crystal  theory  remark  ΔEv (film relative to the substrate) [eV]  ΔEc (film relative to the substrate) [eV]
HfS3 (001)/CuGaS2 (110)  r2SCAN+rVV10 with HSE06 band edges  -  -1.26  -1.51
CuInSe2 (101)/WSe2 (0001)  r2SCAN+rVV10 with HSE06 band edges  -  -0.494  -1.17
ilmenite-type CaSnO3 (0001)/rhombohedral LaAlO3 (10-11), lattice match 2  r2SCAN+rVV10 with HSE06 band edges  -  -0.130  -0.570
BaCO3 (001)/hexagonal MoS2 (0001)  r2SCAN+rVV10 with HSE06 band edges  -  -0.308  4.51
Ag2ZnSiO4 (010)/GeS (001)  r2SCAN+rVV10 with HSE06 band edges  -  -1.80  -1.31
I4/mmm Bi2O2Se(112) on P42/mnm MgF2(101), fit 2  r2SCAN+rVV10 with HSE06 band edges  -  5.13  -3.55
I4/mmm Ca2ZnN2(001) on F-43m ZnTe(110)  r2SCAN+rVV10 with HSE06 band edges  -  0.752  0.317
TmN (100)/Si (100)  r2SCAN+rVV10 with HSE06 band edges  4f levels left out  -0.828  -1.01
MnTe (10-12)/AlGaN2 (010) [wurtzite (10-10)]  r2SCAN+rVV10 with HSE06 band edges  -  2.37  -0.958
Ag2BaS2 (10-11)/Mg3NF3 (100)  r2SCAN+rVV10 with HSE06 band edges  -  1.23  -2.27
Fm-3m PbSe(110) on R-3m RbHoSe2(10-14)  r2SCAN+rVV10 with HSE06 band edges  4f levels left out  0.658  -1.60
BP (100)/BaO (100)  r2SCAN+rVV10 with HSE06 band edges  -  2.30  1.03
MgGeP2 (100)/Cu2O (111)  r2SCAN+rVV10 with HSE06 band edges  -  0.113  0.246
Im-3 IrAs3(110) on Pn-3m Cu2O(110)  r2SCAN+rVV10 with HSE06 band edges  -  1.28  0.0586
Dy2O3 (110)/Ga7Te10 (01-12)  r2SCAN+rVV10 with HSE06 band edges  4f levels left out  -2.49  1.52
La2O2S (0001)/InP (111)A, lattice match 2  r2SCAN+rVV10 with HSE06 band edges  -  -1.85  0.854